Simulation summary

Q: What does PBE give for ClO4Tl in F-43m (biaxial ε_∥ = -1.5%, (001) plane)?
A: The density is 4.306 g/cm³, the mean distance to the nearest neighbour is 1.764 Å, the shortest distance from O to its first shell of neighbours is 1.472 Å, the longest distance from O to its first shell of neighbours is 1.472 Å and the strain normal to the (001) plane is 1.656 %.
When unstrained ClO4Tl (Pnma) is measured, the density is 4.89 g/cm³ (288 to 298 K).